{"formula": "TlAuO2", "sg": "R-3m, no. 166", "xc": "r2SCAN+rVV10", "shear modulus [GPa]": 18, "Young modulus [GPa]": 51}